Within revPBE, B2 CoFe is found to have a magnetic moment per atom of 2.3 μB/atom. Experiment gives CoFe (Pm-3m) a saturation moment per atom of 2.5 μB (0 K).
Sr2Cr2O5 in Pbam was studied in PBE+U, where its atomic volume equals 13 A^3/atom.